Calculated properties

compound & theory & E − E$_{start}$ [eV] \\
\hline
Si: silicon with 2 O and 1 H added, in charge state −1, structure 3415a7 & PBEsol & 0.59 \\